- Al<sub>4</sub>Ca (I4/mmm), aluminum vacancy neighboring an oxygen interstitial defect, vacancy on the 4e Al site, in a hole beside the vacant site: PBEsol + defect scattering theory (remark: not checked against measurements; less reliable, as a host atom has left its site) isotropic average of the dilute-limit defect resistivity per at.% 34.6 μΩ cm per at.%
- molybdenum monocarbide (MoC) (P-6m2), vacancy-mediated titanium diffusion, Mo-site substitutional–vacancy pair, vacancy also on the Mo site: PBEsol on r²SCAN geometries (remark: not checked against measurements) impurity–vacancy binding energy (positive if attractive) 0.28 eV
- interstitial O in non-crystalline In-Ga oxide of metal ratio In:Ga = 1:2, site whose relaxed q = 0 state is a peroxy group, bonds in Å: first O to Ga 1.95 and In 2.18, second O to In 2.14 and 2.15: hybrid DFT (HSE06) (remark: a learned potential made the glass; not checked against measurements, and a related check on crystals missed; a single hole may be bound too weakly; one site in one model; includes a lasting rearrangement of the glass) (-2/-1) double acceptor level above the valence band 1.25 eV
- hydroxylated bixbyite In<sub>2</sub>O<sub>3</sub>(111) with 3.4×10¹⁴ cm⁻² bridging OH groups, reaction O-H* + InMe2(dmp) → O-InMe2* + NMe2Pr (first ligand exchange; dmp = 3-dimethylaminopropyl), 1.78 nm² slab cell: rev-vdW-DF2//r²SCAN+rVV10 (remark: r2SCAN+rVV10 missed its lab check on barriers; a higher saddle may lie on the way; the path ends above the lowest product, and the step's own rise may be far lower) effective energy barrier including the desorption step (largest climb from any state to any later state) 0.82 eV
- FE Hf<sub>0.5</sub>Zr<sub>0.5</sub>O<sub>2</sub>(111) (Pca2_1) between (111)-oriented rhodium plates with no voltage across them, 6 cation planes thick, ordered alloy, fcc Rh strained to fit the film, abrupt single-domain model, polarization counted from cubic fluorite, with 1/2 O removed for each outermost cation at its top interface, polarized toward the top interface: r²SCAN+rVV10 (remark: not checked against measurements; includes any change in the interface's reconstruction) relative formation energy ΔE<sub>f</sub> (stoichiometric interface as zero, O<sub>2</sub> reservoir at 0 K, uncorrected) 3.41 eV per O removed
- m-zirconia, yttrium replacing zirconium neighboring fluorine replacing oxygen, lowest formation energy configuration for each q: DD-r²SCAN (remark: not checked against measurements) relaxation volume in charge state 0 6.4 Å³, rate of change of formation energy with (001) in-plane biaxial tensile strain at charge 0 -97 meV/%, formation energy change per unit tensile strain under [100] uniaxial stress, defect charge 0 -42 meV/%
- ruthenium monosilicide (RuSi) (Pm-3m), gold replacing silicon: optB86b-vdW on r²SCAN geometries (remark: not checked against measurements; may not be converged with the cell's size) Au impurity formation energy, referenced to bulk Au and bulk Si 2.57 eV
- abstraction NiCl<sub>2</sub>(g) + SiCl<sub>3</sub>(g) → NiCl(g) + SiCl<sub>4</sub>(g): PBE0-D3(BJ)//ωB97X-D3(BJ) (remark: the same calculation in ωB97M-V missed its lab check on transition metals' reaction enthalpies) ΔH<sub>rxn</sub> at 298 K -86.4 kJ/mol
- ordered Hf<sub>0.5</sub>Zr<sub>0.5</sub>O<sub>2</sub> (Pc), hydrogen interstitial defect neighboring scandium replacing hafnium, total spin moment of 0 μB in the 0 charge state and 1 μB in the -1 charge state: HSE06 + one-dimensional multiphonon theory (remark: one charge is never the lowest (negative U); from an extrapolated curve; such values missed their lab check badly, and real capture can be far faster) electron trapping cross-section at 300 K, direct multiphonon mechanism, trap charge 0 before capture 3.4e-16 cm², electron trapping cross-section at 150 K, direct multiphonon mechanism, trap charge 0 before capture 9e-17 cm², electron trapping cross-section at 450 K, direct multiphonon mechanism, trap charge 0 before capture 7.8e-16 cm², electron trapping coefficient at 300 K via direct multiphonon emission, trap charge state 0 prior to capture 2.9e-09 cm³/s, E<sub>σ</sub> for electron capture near 300 K, initial charge state q = 0 0.06 eV
- low-density amorphous InGaZnO<sub>4</sub> (5.24 g/cm³), H atom (neighbours Zn at 1.54 Å (which has 3 O), In at 2.31 Å (6 O); nearest O at 2.47 and 2.55 Å) at an O vacancy with one H 4.1 Å away (charge 0; as H on metal; the missing O was bonded to 2 In and 1 Zn; the metals nearest to the vacant site are In at 1.8 Å, In at 1.9 Å, Zn at 2.2 Å, Zn at 2.5 Å and In at 3.5 Å): HSE06 on r²SCAN geometries (remark: a learned potential made the glass; this form is never the stable one in HSE06) l = 0 component of the spin population in the atom's PAW augmentation sphere 0.002 electrons
- gallium zinc oxide (amorphous, 1 Ga per 2 Zn), O atom (bonded to 3 Ga; 2.47 Å from the defect) at an O vacancy holding one H (charge -1; as H on metal; the missing O was bonded to 1 Ga and 2 Zn; nearest metals Zn at 1.3 Å, Zn at 2.0 Å, Ga at 2.7 Å, Ga at 3.2 Å and Ga at 3.4 Å): DFT (r2SCAN) (remark: not checked against measurements; a learned potential made the glass; metals trap two of the electrons, and in HSE06 such forms are almost never as stable as charge +1; without the cell's charged background, about 0.2 eV higher per unit of positive charge; with the core hole its sign may differ) initial-state oxygen 1s core-electron binding energy minus its mean value in the film without defects 0.39 eV, O 1s binding energy shift without final-state effects, relative to the same atom in the absence of the defect -0.28 eV
- aluminum nitride (AlN), hydrogen interstitial defect neighboring carbon replacing nitrogen, charge +4, C1 symmetry, local vibrational mode: the highest of 4, mainly a stretch of C-H: DFT (r2SCAN) (remark: the structure may be metastable in r2SCAN) change in harmonic wavenumber upon deuteration at the defect's H site -847.0 cm^-1, harmonic H/D frequency ratio with the defect's H replaced by D 1.363, harmonic isotope shift ν(¹³C) − ν(¹²C) for substitution of the defect C atom -8.8 cm^-1
- 6-atom silver cluster supported on monolayer SnS<sub>2</sub> in the 1T phase, most stable configuration found, no reaction with the surface: r²SCAN+rVV10 (remark: this method missed its lab check) energy gain per atom on clustering of isolated adatoms (positive if clustering is favourable) 0.35 eV, single-atom removal energy, referenced to an isolated adatom on the surface 0.59 eV, E/atom above the bulk metal 1.06 eV, energy released per atom on forming the adsorbed cluster from free gas-phase atoms (positive if exothermic) 2.11 eV, reaction energy for dissociation into adsorbed fragments of 4 and 2 atoms 1.26 eV, reaction energy for dissociation into adsorbed fragments of 3 and 3 atoms 0.92 eV
- association complex formed by RuF5 and GeH4 in the gas phase before they exchange ligands to yield RuHF4 and GeH3F, S = 3/2: ωB97X-D3(BJ) entropy change from the isolated reactants at 298 K and 1 bar -132.8 J/(mol K), length of the extra ruthenium-germanium bond connecting the two reaction partners 3.07 angstrom, MBO of the extra Ru–Ge bond between the two reactants 0.23, Hirshfeld group charge Q of the atoms originating from the first reactant -0.25 e, fragment spin population of reactant 1 3.01
- fivefold-coordinated site on FeF<sub>3</sub>(01-12), reaction Fe* + 3 F* + 3 Sn(acac)2(g) → Fe vacancy + Fe(acac)3(g) + 3 SnF(acac)(g) at a top Fe atom (originally bonded to 5 F), lateral cell area of 1.33 nm²: r²SCAN+rVV10 (remark: this method missed its lab check on which materials etch; another spin state is close in energy) net reaction energy per atom removed 2.94 eV
- the gas-phase oxidative addition RhH(CO)3 + Si2H6 → RhH(SiH3)2(CO)3: ωB97X-D3(BJ) Si–Si distance of the broken bond in the product 2.99 angstrom, residual Mayer bond order of the cleaved Si-Si bond in the product 0.15, product-state d(Rh–Si) for the shorter new bond 2.38 angstrom, Mayer BO of the shorter new Rh-Si bond in the product 0.78, product-state d(Rh–Si) for the longer new bond 2.39 angstrom, MBO(Rh-Si), longer new bond, product 0.78